First-principles data

Calculations on NaEu₂SbO₆ (R3, No. 146) with PBEsol with Hubbard-I f levels yield a calculated energy gap within Hubbard-I (either gapless or with a 4f level as a gap edge) of 3.1 eV.
With r2SCAN meta-GGA, we obtain for orthorhombic AgInS₂ a r2SCAN electronic dielectric constant of 6.33.
Calculations on Cs₂NiPdF₆ (R3m, No. 160) with r2SCAN+U yield a magnetization M of 0.20 μB/atom.
With r2SCAN meta-GGA, we obtain for EuRhPd (P4₁22, No. 91) an atomic volume of 18.8 Å³ per atom.
Calculations on BaFe₂O₄ (P6₃22, No. 182) (element: Fe) with PBEsol+U+V (U and V by linear response) yield a maximum atomic moment m_max within PBEsol+U+V of 3.55 μ_B.
With r2SCAN meta-GGA, we obtain for K3Cu3FeF12 (R-3) a spin polarisation of the current along its most favourable direction of 0.0 %, a max. AM spin splitting of 0.00 eV, an average AM spin splitting of 0.000 eV and a stabilization energy of the best altermagnetic state over the best non-altermagnetic state of -9.3 meV per magnetic atom.
With r2SCAN meta-GGA, we obtain for EuPdH₂ (P4/mmm, No. 123) a shear modulus of 33 GPa and a Young's modulus E of 87 GPa.
With r2SCAN meta-GGA, we obtain for ZrTiTaB6 (P6mm) a volumetric mass density of 7.66 g/cm^3, an energy relative to competing phases of 12 meV/atom, an E_coh per atom of 7.13 eV atom⁻¹ and a N(EF) of 0.22 per eV per atom.
Calculations on SrCdO₂ (R3̄m, No. 166) with r2SCAN+rVV10 yield an atomic volume of 14.7 Å³ per atom.
Calculations on Na₂SrP₄O₁₂ (P4/nbm, No. 125) with DD-r2SCANH with spin-orbit coupling yield an energy by which the lowest direct gap exceeds the band gap with the DD-r2SCANH functional of 0.00 eV.
With r2SCAN meta-GGA, we obtain for Y₂FeCo₃ (R3̄m, No. 166) a volumetric mass density of 7.23 g/cm^3, an energy relative to competing phases of 61 meV/atom, an E_coh per atom of 4.60 eV atom⁻¹ and a N(EF) of 0.55 per eV per atom.
Calculations on PbW₃O₉ (P6/mmm, No. 191) with r2SCAN meta-GGA yield a volumetric mass density of 8.28 g/cm^3, an energy relative to competing phases of 16 meV/atom, an E_coh per atom of 6.18 eV atom⁻¹ and a N(EF) of 0.17 per eV per atom.